First-principles data

Within HSE06-D3(BJ)//r2SCAN+rVV10, the reaction C2H5* → H* + C2H4(g) (β-hydride elimination; the group's β H atom goes to a surface Sb atom that is bonded to its site) at two bonded surface atoms (Al-C2H5 and bare Sb) on otherwise bare AlSb(110) (1.61 nm² cell) (remark: not checked against measurements) is found to have an energy of reaction to the separated products of 2.19 eV, a surface reaction energy excluding product desorption of 1.40 eV and a desorption energy of the volatile product of 0.79 eV.

the reaction Al(CH3)2Cl* + RuCl2(CO)3* → Al(CH3)2Cl2* + RuCl(CO)3* on the Al/Ru-terminated RuAl(110) surface was studied in optB88-vdW//rev-vdW-DF2 (remark: this method puts whole depositions too far uphill; a bond is so stretched that an adsorbate may be little more than its pieces), where its reaction energy at infinite separation of the adsorbed species equals -0.34 eV.

HCHO* → HCO* + H* on Rh(111) precovered with 3.0 PF3/nm² (1.01 nm² cell) was studied in r2SCAN+rVV10//rev-vdW-DF2 (remark: not checked against measurements; the slab's lower magnetic state isn't used), where its reaction energy at infinite separation of the adsorbed species equals -0.56 eV.

Within rev-vdW-DF2, the splitting of surface-bound HCOOH into surface-bound HCOO and H on the iridium (111) surface already carrying 1.9 ethylcyclopentadienyl ligands per square nanometer (1.61 nm² cell) (remark: not checked against measurements) is found to have a reaction energy at infinite separation of the adsorbed species of -0.53 eV.

Within r2SCAN+rVV10, the reaction Si-O + H2 → Si-H + H-O of one molecule with one Si-O bond in SiOₓ (amorphous, x = 1.5, cell formula Si44O66) (mean over 3 typical bonds) (remark: this method missed its lab check on reaction energies; the glass is a bond-switching model; at some sites the attacked bond doesn't fully break) is found to have an overall reaction energy from the free gas molecule and guest-free glass to the product (negative if downhill) of 1.67 eV.

the elementary step ZrBr4(ads) + AlI2(ads) → AlBrI2(ads) + ZrBr3(ads) on Al-terminated D0_23 ZrAl3(110) was studied in optB88-vdW//rev-vdW-DF2 (remark: this method puts whole depositions too far uphill), where its reaction energy at infinite separation of the adsorbed species equals 0.46 eV.

Within rev-vdW-DF2 on r2SCAN+rVV10 geometries, the reaction Hf-O + NH3 → Hf-NH2 + H-O of one molecule with one Hf-O bond in glassy La2Hf2O7 (at one 2.02 Å bond picked as typical, with the attacked Hf bonded to 6 O, and the leaving O to 2 Hf and 1 La at angles of 104° and 138° to the bond) (remark: the same calculation in r2SCAN+rVV10 missed its lab check on reaction energies; a learned potential made the glass; other bonds change too; the search is unsure in glasses with a metal; the attacked bond doesn't fully break) is found to have an overall reaction energy from the free gas molecule and guest-free glass to the product (negative if downhill) of 1.91 eV.

Within r2SCAN+rVV10//rev-vdW-DF2, dissociation of Al(Me-amd)(CH3)* into Al(CH3)* and Me-amd* on NiAl(100) with Al termination (Me-amd: N,N'-dimethylacetamidinate) (remark: this method puts whole depositions too far uphill) is found to have a reaction energy at infinite separation of the adsorbed species of -0.13 eV.

Within HSE06-D3(BJ)//r2SCAN+rVV10 with a ωB97M-V cluster correction, the reaction O-H* + O-Sn(NMe2)3* → (O)2Sn(NMe2)2* + HNMe2 (later ligand exchange; following O-H* + Sn(NMe2)4 → O-Sn(NMe2)3* + HNMe2; the grafted Sn is bonded to one O of the surface) on dimerized silicon (100)-(2×1) whose dimers each carry one hydrogen atom and one OH group, the latter always on the same side of the row (1.18 nm² cell) (remark: not checked against measurements; may be largely strain) is found to have a ΔE_rxn (to separated products) of 0.27 eV, a ΔE_rxn to the adsorbed products, prior to product desorption of -0.29 eV and an energy of desorption of the volatile reaction product of 0.56 eV.

Within r2SCAN+rVV10//rev-vdW-DF2, the splitting of C2H2* into 2 CH* on the silicon-terminated (210) plane of HfSi (b the shortest axis, a the longest) (remark: not checked against measurements) is found to have a reaction energy at infinite separation of the adsorbed species of -0.04 eV.

Within r2SCAN+rVV10, the reaction SiH2Cl* → SiH2* + Cl* (further dissociation; following SiH2Cl2 → SiH2Cl* + Cl*; the grafted Si is bonded to one Al of the surface) on pristine Al(111) surface (1.10 nm² cell) (remark: not checked against measurements) is found to have an energy of the products relative to the reactants of 0.13 eV.

The ligand transfer F* + AlCl(CH3)2 → CH3* + AlFCl(CH3), which hands CH3 to a top Ga atom (originally bonded to 3 F and 2 O; already with 2 CH3 in place of as many F; already 2.8 Å from its original site) on fluorinated β-Ga2O3(010) with 11.6 F/nm² (1.37 nm² cell) was studied in rev-vdW-DF2//r2SCAN+rVV10 (remark: not checked against measurements; other bonds change too; the surface is metastable, as it has a lower form), where its reaction energy from the separated reactants to the separated products equals -0.56 eV.

Within r2SCAN+rVV10//rev-vdW-DF2, the reaction CuCl* + H* → Cu* + HCl* on Al/Cu-terminated η2-CuAl(001) (axes b < c < a) (remark: this method puts whole depositions too far uphill) is found to have a reaction energy at infinite separation of the adsorbed species of 2.10 eV.

Within RPBE//rev-vdW-DF2, Mo(NH2)(PF3)4* dissociation to Mo(NH2)(PF3)3* + PF3* on β-Mo2N(001) (Mo/N termination) (remark: this method puts whole depositions too far uphill) is found to have a reaction energy at infinite separation of the adsorbed species of -1.10 eV.

Within rev-vdW-DF2, the surface reaction CHNC(a) → CH(a) + CN(a) on (Sc,Si)-terminated ScSi(010) in the c < a < b axis convention (remark: not checked against measurements) is found to have a reaction energy at infinite separation of the adsorbed species of -1.04 eV.

Within RPBE//rev-vdW-DF2, the reaction CHCHCHCHC* → CHCHC* + C2H2* on Si-terminated ZrSi2(021) (axes c < a < b) (remark: not checked against measurements) is found to have a reaction energy at infinite separation of the adsorbed species of -0.32 eV.

The etch step (*Si)2(*SiH)GeH → the surface without it + GeH2(g) (GeH2 leaving, with its neighbour's H) on dimerized Si0.5Ge0.5(100)-(2×1) with all dimer atoms singly capped by hydrogen (at the Ge that starts bonded to H at 1.54, Si at 2.40, Si at 2.41 and Si at 2.44 Å, whose 2.41 Å bond breaks, whose 2.40 Å bond breaks, whose 2.44 Å bond breaks, 1.22 nm² cell) was studied in rev-vdW-DF2//r2SCAN+rVV10 (remark: r2SCAN+rVV10 missed its lab check on desorption; for the first to leave a perfect terrace; one random arrangement of the alloy; other bonds change too), where its ΔEr (final state: separated products) equals 4.95 eV.

the reaction CH3CH2CH2* → CH3CH2CH* + H* on Si-terminated Mo5Si3(110) was studied in rev-vdW-DF2 (remark: not checked against measurements), where its reaction energy at infinite separation of the adsorbed species equals -0.09 eV.

Within optB88-vdW//rev-vdW-DF2, the loss of one I atom from adsorbed Hf(NH2)I to the Hf/N-terminated HfN(100) surface, leaving Hf(NH2)* and I* (remark: this method puts whole depositions too far uphill) is found to have a reaction energy at infinite separation of the adsorbed species of 0.86 eV.

Within HSE06-D3(BJ)//r2SCAN+rVV10, the ligand transfer F* + SiCl4 → Cl* + SiFCl3, which hands Cl to the added Zr atom (originally bonded to 6 F; already with 2 Cl in place of as many F) on β-ZrF4(100) bearing one additional ZrF4 unit (1.54 nm² cell) (remark: not checked against measurements; the product has a lower form) is found to have a reaction energy from the separated reactants to the separated products of 0.35 eV and an energy to desorb the gaseous product of 0.49 eV.

Within r2SCAN+rVV10//rev-vdW-DF2, the reaction TaCp2(NH)* → TaCp2N* + H* on N-terminated ε-TaN(10-11) (remark: this method puts whole depositions too far uphill; an adsorbate's ring lies on the surface, and has nearly left its metal) is found to have a reaction energy at infinite separation of the adsorbed species of -0.56 eV.

Within rev-vdW-DF2, the elementary step H2O* → OH* + H* on Ru(0001) precovered with 1.9 cyclopentadienyl groups per nm² (1.59 nm² cell) (remark: not checked against measurements) is found to have a reaction energy at infinite separation of the adsorbed species of -0.54 eV.

the reaction Si2H6* + Cl* → SiH3SiH2* + HCl* on Ni-terminated δ-Ni2Si(100) (axes b < a < c) precovered with 5.7 Cl per nm² (1.05 nm² cell) was studied in rev-vdW-DF2 (remark: not checked against measurements; the layer rearranges into a higher form than its reference, and a lower one may exist; it may split as it lands; an adsorbed state may be short-lived; an adsorbate has partly split), where its reaction energy at infinite separation of the adsorbed species equals -0.06 eV.

Within r2SCAN+rVV10, the reaction C2H5* + H* → C2H6(g) (recombinative desorption) at two neighbouring top atoms (N-C2H5 and N-H) on InN(000-1) with co-adsorbed H on surrounding sites (H on three top atoms in four, 1.30 nm² cell) (remark: not checked against measurements; its electronic state is in doubt) is found to have a surface reaction energy excluding product desorption of 3.51 eV and a desorption energy of the volatile product of 0.27 eV.